r2SCAN+rVV10 run on NiGeS3 (space group C2/m) finished: stiffness matrix element C11 = 35.6 GPa, stiffness matrix element C12 = 11.0 GPa, stiffness matrix element C13 = 13.5 GPa, stiffness matrix element C22 = 194 GPa, stiffness matrix element C23 = 13.8 GPa, stiffness matrix element C33 = 28.5 GPa